DFT results

Tantalum-on-silicon-site plus silicon monovacancy pair in Si2Ta (P6_222, hexagonal) was studied in PBEsol (remark: the same calculation in r2SCAN missed its lab check on diffusion in compounds), where its migration barrier (in the basal plane) equals 2.31 eV, its activation energy of diffusion, formation plus migration (in the basal plane, stoichiometric crystal at 300 °C) equals 6.22 eV, its migration barrier (along c) equals 1.67 eV and its activation energy of diffusion, formation plus migration (along c, stoichiometric crystal at 300 °C) equals 5.58 eV.

Within HSE06, the Au-C pair (Au_Si–C_Si) in Si (charge 0, spin 1/2, about Cs symmetry, nucleus: Si with 4 Si at 2.36 Å, 3.87 Å from the atom with the most spin) (remark: the isotropic part lacks core polarization) is found to have a principal ²⁹Si hyperfine value (smallest in size) of -10.7 MHz, a principal ²⁹Si hyperfine value (middle in size) of -11.0 MHz and a principal ²⁹Si hyperfine value (largest in size) of -20.4 MHz.

Within PBE0-D3(BJ), the gas-phase reaction SnH3(iBu) → SnH2 + isobutane (remark: not checked against measurements) is found to have a reaction enthalpy at 298 K of 58.2 kJ/mol and a reaction entropy at 298 K and 1 bar of 138 J/(mol K).

one Ir atom on free-standing monolayer 1H-MoTe2 with O in place of one Te of the upper face (where it lands from below) was studied in r2SCAN+rVV10 (remark: this method missed its lab check), where its height above the sheet's mid-plane equals -2.80 Å.

A Si dangling bond (backed by three Si, a model of the Pb1 centre) with added S near the interface of SiO2/Si(001) (z = 0.7 Å into Si, with z = 0 at interface 2) was studied in r2SCAN (remark: one site in one model; a lower structure may be missing; the passivant also bonds to other atoms; the same calculation in HSE06 missed its lab check), where its transition level above valence band of Si (+1/0) equals 0.01 eV and its transition level above valence band of Si (0/-1) equals 0.35 eV.

the reaction NH3* → NH2* + H* on Mo(110) precovered with 1.8 CH2CHCH2 per nm² (1.12 nm² cell) was studied in optB88-vdW//rev-vdW-DF2 (remark: the same calculation in rev-vdW-DF2 missed its lab check on clean surfaces' barriers; any barrier to entering the layer is left out), where its energy of the transition state relative to the gas-phase reactant equals -0.25 eV.

The reaction O(surface) + 2 HBr(g) → 2 Br(surface) + H2O(g) on initially bare rutile TiO2(110), after replacing 3.5 O per nm² by 2 Br each (1.15 nm² cell) was studied in rev-vdW-DF2//r2SCAN+rVV10 (remark: not checked against measurements; sensitive to the slab's thickness), where its mean reaction energy (from zero up to this coverage) equals -0.72 eV and its mean reaction energy (from 2.6 per nm² up to this coverage) equals -0.20 eV.

the gas-phase reaction InMe2(OiPr) + HF → InMeF(OiPr) + CH4 was studied in transition-state theory on CCSD(T)//PBE0-D3(BJ) (remark: not checked against measurements; the barrier from the reactants' complex may be much higher), where its log10 of the rate per molecule in s⁻¹ under 100 Pa of the co-reactant (200 °C) equals -1.3, its log10 of the rate per molecule in s⁻¹ under 100 Pa of the co-reactant (300 °C) equals -0.6 and its log10 of the rate per molecule in s⁻¹ under 100 Pa of the co-reactant (400 °C) equals -0.1.

Au2HfAl (Fm-3m) (r2SCAN structure) was studied in r2SCAN+SOC (remark: the lattice has imaginary phonons at 295 K in one or more functionals), where its product ρλ of resistivity and mean free path (constant mean free path) equals 13.7 ×10⁻¹⁶ Ω m².

Within LAK on r2SCAN geometries, an In atom (neighbours O at 2.12, 2.13, 2.14, 2.15 and 2.31 Å; nearest metal In at 3.43 Å; 4.74 Å from the defect) at an O vacancy (charge +1; the missing O was bonded to 1 In and 2 Ga; nearest metals In at 1.5 Å, Ga at 1.8 Å, Ga at 3.5 Å, Ga at 3.5 Å and In at 3.5 Å) in amorphous In-Ga-O with In:Ga = 1:1 (remark: a learned potential made the glass; this form is never the stable one in HSE06) is found to have a net s spin on the atom (in its PAW sphere) of 0.002 electrons, a net p spin on the atom (in its PAW sphere) of 0.001 electrons and a net d spin on the atom (in its PAW sphere) of 0.001 electrons.

A Zn atom (bonded to 3 O and 1 H; to 4 O without the defect; 1.75 Å from the defect) at an O vacancy holding one H (charge +1; as H on metal; the missing O was bonded to 4 Zn; nearest metals Zn at 1.7 Å, Zn at 2.0 Å, Zn at 2.4 Å, Zn at 2.6 Å and Zn at 3.4 Å) in amorphous In-Zn oxide (In:Zn = 1:3) was studied in HSE06 on r2SCAN geometries (remark: such values missed their lab check; a learned potential made the glass; includes a lasting rearrangement of the glass; the sign means little, as η is near 1), where its quadrupole coupling C_Q of ⁶⁷Zn equals -13.8 MHz.

The Si-O pair (Si_Hf–O_i) in monoclinic HfO2 (P2_1/c, monoclinic) (lowest-energy structure taken separately for each charge) was studied in DD-r2SCAN (remark: not checked against measurements), where its lowest principal value of the elastic dipole (positive if it expands the crystal) (charge 0) equals -1.1 eV, its middle principal value of the elastic dipole (positive if it expands the crystal) (charge 0) equals 9.8 eV and its highest principal value of the elastic dipole (positive if it expands the crystal) (charge 0) equals 13.2 eV.

Within one-shot HSE06 on r2SCAN+rVV10 orbitals and geometries, a Pca2_1 ZrO2 (011) slab in vacuum (8 cation layers) (2 adsorbed H2O per face in a 38 Å² cell, negative face given 1 H⁺ taken from the positive face, polar direction c) (remark: not checked against measurements; rough, as the bare film leaves this phase) is found to have an energy change from the bare film (per cell, taking up H2O, negative if favorable) of -4.317 eV.

the gas-phase dissociative ionization e⁻ + IrCp(py) → Ir(py) + Cp⁺ + 2 e⁻ (py: pyridine) was studied in r2SCAN-D4//ωB97X-D3(BJ) (remark: not checked against measurements), where its thermochemical threshold energy at 0 K equals 13.06 eV.

Within TASK on r2SCAN geometries, In-substituted 3C-SiC (F-43m) at a doping level of 3.0×10²¹ atoms/cm³ (6.25% of Si lattice positions) (non-SOC calculation, ordered array of neutral impurities, host at its undoped r2SCAN lattice constants) (remark: the same calculation in HSE06 missed its lab check) is found to have an optical effective mass (undoped host with as many holes in rigid bands) of 0.698 m_e and a unscreened plasma energy (undoped host with as many holes in rigid bands) of 2.44 eV.

the aqueous cleavage of the Si-O bond of Si(OH)2F-OSi(OH)3 (a cluster model of SiO2) by acetic acid (3 further explicit waters, etchant at 1 mol/L, associative path) was studied in ωB97M-V/C-PCM//B3LYP-D4 (remark: this method missed its lab check), where its Gibbs energy of the product complex relative to the separated reactants (25 °C) equals 45.9 kJ/mol.